{"formula": "YFe2C2", "sg": "I4/mmm", "xc": "DFT-HSE06", "E_f [eV atom⁻¹]": 0.3}
{"formula": "lanthanum aluminum oxide", "sg": "P2_1/m", "xc": "DFT-r2SCAN", "E_f [eV atom⁻¹]": -3.5, "lab value": "La2Al2O6 (R-3c): formation enthalpy -3588 kJ/mol (298 K)"}
{"formula": "Rb2CuAuC4", "sg": "P4/mmm", "xc": "r2SCAN+D3(BJ)", "E_f [eV atom⁻¹]": 0.2}
{"formula": "Pt2Cu3Au3", "sg": "Pm", "case": "Pm-type order, 33% pairs of dissimilar atoms", "xc": "DFT-PBEsol", "E_f [eV atom⁻¹]": 0.0}
{"formula": "IrSnTe", "sg": "P21/c", "xc": "r2SCAN+rVV10", "remark": "doubtful: it includes the strain energy of another functional's geometry", "E_f [eV atom⁻¹]": -0.4}
{"formula": "K2HgSe2", "sg": "C2/m", "xc": "DFT-PBEsol", "E_f [eV atom⁻¹]": -0.8}
{"formula": "Cs3BiO4", "sg": "Imm2", "xc": "BEEF-vdW", "E_f [eV atom⁻¹]": -1.3}
{"formula": "MgSb4Te7", "sg": "P-3m1", "xc": "vdW-DF-cx", "remark": "doubtful: it includes the strain energy of another functional's geometry", "E_f [eV atom⁻¹]": -0.3}
{"formula": "CCl3F3Ge", "sg": "C2/m", "xc": "PET-MAD-S 1.6+D3(BJ) (machine-learned potential)", "E_f [eV atom⁻¹]": -1.4}
{"formula": "NbS2", "sg": "C2/m", "xc": "SevenNet-l3i5 (machine-learned potential)", "remark": "doubtful: it includes the strain energy of another functional's geometry", "E_f [eV atom⁻¹]": -1.0, "lab value": "NbS2 (phase not stated): formation enthalpy -356 kJ/mol (298.15 K)"}
{"formula": "manganese disulfide", "sg": "P6_3mc", "xc": "DFT (LDA)", "E_f [eV atom⁻¹]": -0.6, "lab value": "MnS2 (hauserite, Pa-3): formation enthalpy -223.8 kJ/mol, or -0.7732 eV/atom (298.15 K)"}
{"formula": "MnRuCoGa", "sg": "R3m", "xc": "SevenNet-l3i5 (machine-learned potential)", "E_f [eV atom⁻¹]": -0.3}
{"formula": "silicon ditelluride", "sg": "Pa-3", "xc": "DFT (LDA)", "E_f [eV atom⁻¹]": 0.1}
{"formula": "Zr3CuN", "sg": "Cmcm", "xc": "DFT-r2SCAN", "E_f [eV atom⁻¹]": -1.0}
{"formula": "Ti4MoRh3", "sg": "P4/mmm", "xc": "PET-OMat-S (machine-learned potential)", "E_f [eV atom⁻¹]": -0.6}
{"formula": "Co6IrGe4", "sg": "P3m1", "xc": "DFT-PBEsol", "E_f [eV atom⁻¹]": -0.1}
{"formula": "W2ZrPd4Ge2Si2", "sg": "Immm", "xc": "PET-OMat-S (machine-learned potential)", "E_f [eV atom⁻¹]": -0.4}
{"formula": "C20H13Br2N", "sg": "P-1", "xc": "DFT (LDA)", "remark": "doubtful: it includes the strain energy of another functional's geometry", "E_f [eV atom⁻¹]": 0.0}
{"formula": "LuZnPO", "sg": "R-3m", "xc": "DFT-HSE06", "E_f [eV atom⁻¹]": -2.0}
{"formula": "MgYNO", "sg": "Pca2_1", "xc": "OFR2", "E_f [eV atom⁻¹]": -2.3}
{"formula": "VTi2NbO8", "sg": "Cmm2", "xc": "DFT-PBEsol", "E_f [eV atom⁻¹]": -2.9}
{"formula": "Hf3Sb2", "sg": "R-3m", "xc": "DFT-r2SCAN", "E_f [eV atom⁻¹]": -0.4}
{"formula": "Pb3Ge2SSe4", "sg": "R3m", "xc": "PET-OMat-S (machine-learned potential)", "E_f [eV atom⁻¹]": -0.4}
{"formula": "InB5N3P3", "sg": "Cm", "xc": "DFT-r2SCAN", "E_f [eV atom⁻¹]": -0.4}
{"formula": "NbSn3Se6Te2", "sg": "P3m1", "xc": "HSE06+D3(BJ)", "remark": "doubtful: it includes the strain energy of another functional's geometry", "E_f [eV atom⁻¹]": -0.2}
{"formula": "Hf2TiPd4P4", "sg": "Pm", "xc": "DFT-PBEsol", "E_f [eV atom⁻¹]": -1.0}
{"formula": "MoRh2Ga", "sg": "I4/mmm", "xc": "RPA@PBEsol", "remark": "doubtful: it includes the strain energy of another functional's geometry", "E_f [eV atom⁻¹]": -0.4}
{"formula": "Ag3HfF7", "sg": "R3m", "xc": "DFT-PBEsol", "E_f [eV atom⁻¹]": -2.2}
{"formula": "AlGa4NAs4", "sg": "R3m", "xc": "WC", "remark": "doubtful: it includes the strain energy of another functional's geometry", "E_f [eV atom⁻¹]": -0.3}
{"formula": "W2AlC", "sg": "P6_3/mmc", "xc": "DFT-HSE06", "E_f [eV atom⁻¹]": 0.0}
{"formula": "GaAl4PSb4", "sg": "R3m", "xc": "DFT-PBEsol", "E_f [eV atom⁻¹]": -0.2}
{"formula": "W4C3", "sg": "R-3m", "xc": "r2SCAN+SOC", "E_f [eV atom⁻¹]": 0.2}